First-principles data

| formula | system | method | remark | density of atomic contacts across the interface between film-side Al and electrode-side Sr [per nm²] | closest Al(film)···Sr(electrode) contact [Å] | average contact length d_avg from aluminum in the film to strontium in the electrode [Å] | density of atomic contacts across the interface between film-side Sc and electrode-side Sr [per nm²] | closest Sc(film)···Sr(electrode) contact [Å] | average contact length d_avg from scandium in the film to strontium in the electrode [Å] |
|---|---|---|---|---|---|---|---|---|---|
| thin-film Al0.67Sc0.33N(0001) capacitor (wurtzite phase, SrO-terminated SrMoO3(001) electrodes, short-circuited) | 8 cation planes thick, ordered alloy with zigzag chains of the rarer cation, cubic perovskite SrMoO3 strained to fit the film, abrupt single-domain model, at the interface that the polarization points away from | r²SCAN+rVV10 | not checked against measurements; an electrode reconstructed | 9.6 | 2.97 | 3.29 | 9.6 | 3.19 | 3.61 |